We ran r2SCAN, quasi-harmonic to first order on ZnCN2 (I-42d, No. 122) and found that its c-axis CTE at 300 K (r2SCAN) is -5.6 ppm/K.